Computed values

Ca9Sc2O12(110) slab in Cmcm | r²SCAN | surface energy σ 1.27 J m-2
Ca5Sn2As6 in Pbam | HSE | calculated lowest direct bandgap 0.90 eV | calculated band gap with SOC 0.80 eV
Li2CdSiSe4(010) slab in Pmn21, atoms: as cut, against: water | r2SCAN+rVV10 | IE (semilocal DFT) 5.46 eV | E_vac − E_CBM (semilocal DFT) 2.85 eV
Nb4N5 in I-4m2 | r²SCAN | magnetic moment 0.00 μB per atom
CrOCl (chromium(III) oxychloride) in Pmmn, (001) surface | r2SCAN+U+rVV10 | surface energy σ 0.13 J m-2
BiTa2S4 in R32 | r2SCAN+rVV10 | magnetic moment 0.00 μB per atom
Mg4Cd3Se2S5 in I-4m2, N(Se) defect | r2SCAN, against HSE06's band edges | acceptor energy level EA measured from the top of the valence band 0.64 eV | energy separation between the deepest defect level and the nearest band edge 0.64 eV
Ca2Cd15Al2Si6O32 in P-1 | r²SCAN | modulus of elasticity in shear 38 GPa | tensile modulus 103 GPa
SiO2 in Ibam, (110) surface | r²SCAN | surface energy σ 1.61 J m-2; vs measured: SiO2 (amorphous): mean surface energy 0.259 J/m² (296 K, surface enthalpy, dried precipitated silica gel, heat of solution calorimetry)
Sc2AsS in P63/mmc | GGA-PBEsol | atomic volume 18.7 Å³ per atom
Rh5Bi8 in P2/m | r2SCAN+rVV10 | modulus of elasticity in shear 27 GPa | tensile modulus 70 GPa
Cs8Hf2Zr2Ti11GeO35Te in P1 | r²SCAN | modulus of elasticity in shear 26 GPa | tensile modulus 67 GPa
Mo2AuN in R-3m, (0001) surface | PET-MAD, on structures that it relaxed and DFT didn't (remark: on (0001), next to Au) | MLIP activation barrier Ea for H2 dissociation from the gas phase at MLIP-optimized geometries 0.48 eV | activation energy for H2* dissociation (ML potential energies and geometries) 0.77 eV | ETS for H2 dissociation (relaxed and evaluated with an ML potential) 0.48 eV | co-adsorption energy of neighbouring H2 fragments from a machine-learning interatomic potential at its own optimised geometries 0.06 eV
Th2SiTe2 in P-3m1 | r2SCAN+D4 | atomic volume 35.3 Å³ per atom
GaHfTe in P4/nmm | GGA-PBEsol | formation enthalpy -0.62 eV/atom
MgBeSc2O5 in Pbam | HSE | calculated lowest direct bandgap 5.94 eV
Al4Sb2Te3 in Imm2, H(i) defect | r2SCAN+rVV10, against HSE06's band edges | EC − ED 0.92 eV | acceptor energy level EA measured from the top of the valence band 0.65 eV | energy separation between the deepest defect level and the nearest band edge 0.65 eV | defect formation energy of interstitial hydrogen in the +1 charge state for EF at the top of the valence band 0.73 eV
TiRu2OsAl2 in P-3m1 | SCAN | formation enthalpy -0.84 eV/atom
NiIn3 in Pnma, (001) surface | RPBE (remark: relaxed again to a volume 9% larger than its try's) | DFT (RPBE) adsorption energy for H* 0.08 eV
Li3GdNb20O32 in P1 | HSE | calculated lowest direct bandgap 0.54 eV
Mn10RhPd33I2 in Amm2 | r²SCAN | atomic volume 15.9 Å³ per atom
Ni5Si4 in P21/m | r²SCAN | bulk modulus 177 GPa
Li2Fe2O3 in C2 | r2SCAN+U+rVV10 | highest magnetic moment on any atom 3.39 μB | magnetization 0.00 T | energy of the lowest non-ferromagnetic order relative to the ferromagnetic state -26 meV per magnetic atom
RaB2O4 in Pnnm | r2SCAN+rVV10 | modulus of elasticity in shear 39 GPa | tensile modulus 101 GPa
KBeSb in P4/nmm | r2SCAN+rVV10 | magnetic moment 0.00 μB per atom
Cu2SiO3(110) slab in P-42m | r²SCAN | surface energy σ 0.27 J m-2
CsRbSn2I6 in Pmc21 | r2SCAN+rVV10 | atomic volume 44.3 Å³ per atom
W3Ni2CP(331) slab in Fd-3m, no spin | r²SCAN | surface energy σ 2.78 J m-2
TmAg3Cl6 in R-3 | r²SCAN | bulk modulus 26 GPa
Ba2Zr2Al7Pb(0001) slab in P-3m1 | r²SCAN | surface energy σ 0.23 J m-2
Na2Si2O5 (sodium disilicate) in P2/c | HSE | calculated lowest direct bandgap 6.57 eV
Cs2HfTe3(021) slab in Cmcm | r2SCAN+rVV10 (remark: perhaps lowered by a distortion) | surface energy σ 0.31 J m-2